{"compound": "SiH3Cl adsorbed on the Si-terminated TiSi(210) surface (b < c < a)", "method": "rev-vdW-DF2", "remark": "this method missed its lab check", "E_ad (negative = bound) [eV]": -1.45, "ΔE_form with SiH4, HCl and H2 gases as the energy reference [eV]": -2.21}
{"compound": "intrinsic (111) fault in a sphalerite-structure Ga0.25Al0.75As random alloy", "system": "no solute redistribution", "method": "DFT (r2SCAN)", "remark": "this method missed its lab check", "γ_SF [mJ/m²]": 31.5}
{"compound": "one F atom replacing one O atom in amorphous In-Ga-Zn oxide (In:Ga:Zn atomic ratio 1:3:2)", "system": "at an O position whose bonds measured 1.86 and 1.89 Å to Ga and 2.19 Å to In before the defect was introduced", "method": "DFT (r2SCAN)", "remark": "a learned potential made the glass; not checked against measurements; one site in one model; in a larger cell the conduction band may take its electrons; includes a lasting rearrangement of the glass", "transition level ε(+/−) measured down from the CBM [eV]": -0.57}
{"compound": "the gas-phase ion-pair formation e⁻ + Al(allyl) → Al⁺ + allyl⁻ + e⁻", "method": "r2SCAN-D4//ωB97X-D3(BJ)", "remark": "not checked against measurements", "0 K thermochemical limit for the reaction [eV]": 8.38}
{"compound": "amorphous In-Ga-Zn-O (In:Ga:Zn = 3:1:1)", "system": "O atom (bonded to 3 In and 1 Ga; 3.73 Å from the defect) at an O vacancy holding one H (charge +1; as H on metal; the missing O was bonded to 3 In and 1 Ga; nearest metals Ga at 2.0 Å, In at 2.3 Å, In at 2.4 Å, In at 2.5 Å and In at 2.9 Å)", "method": "LAK on r2SCAN geometries", "remark": "such values missed their lab check; a learned potential made the glass", "nuclear quadrupole coupling constant C_Q of ¹⁷O [MHz]": 1.71}
{"compound": "wz-GaN:Mg,Ti with 16.7% Mg and 16.7% Ti as percentages of all cation sites", "system": "no applied stress, one quasirandom Ga32Mg8Ti8N48 supercell, single-domain homogeneous reversal by way of the h-BN-type structure", "method": "DFT (LDA)", "remark": "the same calculation in r2SCAN+rVV10 missed its lab check; real films switch at far lower fields", "homogeneous-switching coercive field from the path's steepest slope, forward [MV/cm]": 23.4, "intrinsic coercive field from the maximum slope of the switching path, backward [MV/cm]": 24.4}
{"compound": "product complex for the gas-phase protonolysis reaction Al(CH3)2Cl + HI → Al(CH3)2I + HCl", "system": "singlet state", "method": "ωB97X-D3(BJ)", "molar entropy at 298 K and 1 bar referenced to the isolated reactants [J/(mol K)]": -128.2, "q_Hirshfeld (first reactant fragment) [e]": 0.09}
{"compound": "F-doped amorphous Ga-Zn-O (one F_O, Ga:Zn = 1:5)", "system": "original O-site coordination: 1 Ga + 3 Zn at 1.87, 2.02, 2.03 and 2.12 Å, respectively", "method": "HSE06 (relaxed in HSE06)", "remark": "a learned potential made the glass; not checked against measurements; one site in one model", "reaction energy ΔE for V_O (charge 0) + ½F2 → filled site (charge +1) with E_F at the conduction band minimum (negative if favourable) [eV]": -4.37, "reaction energy ΔE for V_O (charge +2) + ½F2 → filled site (charge +1) with E_F at the conduction band minimum (negative if favourable) [eV]": -4.48}
{"compound": "bare Ru(0001) versus methylated amorphous SiO2 (a model of SiOCH), with 2.8 Si-CH3 and 1.4 OH per nm²", "system": "initial uptake of (2,4-dimethylpentadienyl)(ethylcyclopentadienyl)ruthenium after the inhibitor trimethoxy(propyl)silane (100 Pa; a full layer wherever it stays), under 10 Pa of precursor", "method": "transition-state theory on r2SCAN+rVV10 (no better than guessing on published processes)", "remark": "this method missed its lab check on sticking probabilities; first steps on ideal surfaces, not a film's selectivity; one patch of a glass that a learned potential made; the slab may have a lower form; this approach missed its lab check on selectivity; uptake on Ru(0001) may be too high; uptake on SiOCH may be too low", "log10[uptake rate on Ru(0001) / uptake rate on SiOCH] at 250 °C": -3.8, "log10[uptake rate on Ru(0001) / uptake rate on SiOCH] at 350 °C": -3.7}
{"compound": "a-InGaZnO4", "system": "O atom (bonded to 3 In and 1 Ga at 1.95 to 2.34 Å), quenched, defect-free, sample ID 4", "method": "DFT (r2SCAN)", "remark": "such values missed their lab check; a learned potential made the glass", "nuclear quadrupole coupling constant C_Q of ¹⁷O [MHz]": 1.76, "EFG tensor asymmetry": 0.44}
{"compound": "isolated system of one neutral krypton atom and one neutral tin atom", "system": "spin-polarized (unrestricted), lowest state found", "method": "scalar-relativistic r2SCAN", "net number of unpaired spins at a separation of 0.3 Å": 2, "net number of unpaired spins at a separation of 0.35 Å": 2, "net number of unpaired spins at a separation of 0.4 Å": 2, "net number of unpaired spins at a separation of 0.45 Å": 4, "net number of unpaired spins at a separation of 0.5 Å": 4, "net number of unpaired spins at a separation of 0.6 Å": 4}
{"compound": "Si(OSiH3)2(CH3)–OSiH3 + H3PO4 (aqueous Si–O cleavage, low-k organosilicate cluster model)", "system": "3 additional explicit waters, etchant concentration 1 mol/L, direct mechanism with no adduct formation, alternative to the lowest-energy path located", "method": "r2SCAN-D4/SMD//B3LYP-D4", "remark": "this method missed its lab check", "overall free-energy barrier ΔG‡ (25 °C, largest climb from the reactants or any earlier minimum) [kJ mol⁻¹]": 90.5}
{"compound": "elementary step *Mo(CH3C(O)CHC(CH2)O)(acac) → *Mo(acac) + *CH3C(O)CHC(CH2)O over Mo(321)", "system": "acac: acetylacetonate", "method": "r2SCAN+rVV10//rev-vdW-DF2", "remark": "this method puts whole depositions too far uphill", "ΔE_r (each adsorbed species calculated separately) [eV]": -0.74}
{"compound": "gas-phase reaction InMe2(OH) → InMe(OH) + Me", "method": "a collision-limit estimate on ωB97M-V//PBE0-D3(BJ)", "remark": "not checked against measurements", "upper limit of log10 k∞ (k∞ in s⁻¹) at 200 °C": -10.9, "upper limit of log10 k∞ (k∞ in s⁻¹) at 300 °C": -5.9, "upper limit of log10 k∞ (k∞ in s⁻¹) at 400 °C": -2.3}
{"compound": "reaction InFI2(g) + e⁻ → InFI(g) + I⁻(g)", "method": "PBE0-D3(BJ)//ωB97X-D3(BJ)", "remark": "not checked against measurements", "0 K thermochemical limit for the reaction [eV]": -0.43}
{"compound": "amorphous In-Ga-Zn oxide (In:Ga:Zn = 2:1:1)", "system": "O atom (neighbours Zn at 1.89 Å (which has 4 O), Zn at 1.96 Å (4 O), In at 2.09 Å (5 O), Zn at 2.19 Å (5 O); 2.5 Å from the defect) at an O vacancy (charge +2; the missing O was bonded to 3 In and 1 Zn; nearest metals In at 2.1 Å, In at 2.4 Å, Zn at 2.5 Å, In at 2.8 Å and Zn at 3.1 Å), 1 eV broadening, energy scale calibrated to ZnO's measured peak", "method": "r2SCAN with a full core hole", "remark": "such values missed their lab check; a learned potential made the glass; includes a lasting rearrangement of the glass", "oxygen K-edge XAS onset (0.25 Mb cross-section threshold) [eV]": 531.93, "center of gravity of the O K-edge absorption from 528 to 548 eV [eV]": 538.75, "energy of the 1st of 5 peaks in the oxygen K-edge X-ray absorption spectrum [eV]": 534.4, "photon energy of O K-edge absorption peak 2 of 5 [eV]": 537.4, "oxygen K-edge NEXAFS peak position (3rd peak out of 5) [eV]": 540.7, "location of the 4th of 5 maxima in the O K-edge absorption cross-section [eV]": 544.6}
{"compound": "zinc blende Si0.5Ge0.5", "space_group": "F-43m", "system": "Si monovacancy complexed with a C atom occupying a Si lattice site, an ordered alloy, charge +1, spin 1/2, about Cs symmetry, nucleus: Ge with 1 C at 2.07 Å and 2 Si at 2.47 Å, with the most spin", "method": "DD-PBE0 on HSE06 geometries", "remark": "sensitive to the k-mesh", "spin density integrated over the atom's Voronoi cell [electrons]": 0.319}
{"compound": "bare Au(111) substrate", "system": "ordered monolayer of the thiol C11H25NS (R-SH → RS* + ½ H2, R = 11-aminoundecyl), packing density 4.58 molecules/nm², 1 per supercell", "method": "BEEF-vdW on rev-vdW-DF2 geometries", "remark": "not checked against measurements; without the herringbone reconstruction", "WF of the uncoated surface [eV]": 5.34}
{"compound": "monoclinic HfO2", "system": "Mo interstitial defect, charge +3, spin 1/2, about C1 symmetry, nucleus: O with 1 Mo at 2.04 Å and 4 Hf at 2.13 to 2.50 Å, 2.04 Å from the atom with the most spin", "method": "r2SCAN on HSE06 geometries", "¹⁷O quadrupole coupling constant [MHz]": -2.90, "spin density integrated over the atom's Voronoi cell [electrons]": 0.043}
{"compound": "diamond-cubic Ge", "system": "H interstitial defect complexed with a substitutional N atom, minimum-energy configuration at every charge state", "method": "hybrid DFT (HSE06)", "remark": "unreliable, as a carrier is only weakly bound; it may have changed its form", "(0/-1) transition level above the valence band maximum under -2% biaxial (001) in-plane strain, for the lowest-energy orientation [eV]": 0.484}
{"compound": "NH3 adsorbed on the Rh(211) surface", "method": "rev-vdW-DF2", "remark": "this method missed its lab check on binding energies", "ΔG_ads (harmonic approximation, 200 °C, 10 Pa) [eV]": -0.13, "ΔG_ads (harmonic approximation, 300 °C, 10 Pa) [eV]": 0.08, "ΔG_ads (harmonic approximation, 400 °C, 10 Pa) [eV]": 0.28}
{"compound": "β-ZrF4(100)", "system": "reaction Zr(NH2)* + 3 F* → Zr vacancy + ZrF3(NH2)(g) at a top Zr atom (originally bonded to 6 F), 1.54 nm² cell", "method": "ωB97M-V//r2SCAN+rVV10", "remark": "not checked against measurements", "desorption energy (E_des) of the etch product [eV]": 3.87}
{"compound": "electron-attachment-induced fragmentation of vapor-phase ScCl2I into ScClI⁻ and neutral Cl", "method": "CCSD(T)//ωB97X-D3(BJ)", "remark": "not checked against measurements; spin-contaminated", "0 K thermochemical limit for the reaction [eV]": 3.57}
{"compound": "gas-phase ligand exchange between Ti(CH3)Cl3 and Si2H6 to form TiH(CH3)Cl2 and SiH3SiH2Cl", "method": "ωB97X-D3(BJ)", "reaction entropy ΔS_r (298 K, 1 bar) [J/(mol K)]": 33.0, "ΔZPE_rxn [kJ mol⁻¹]": -4.0}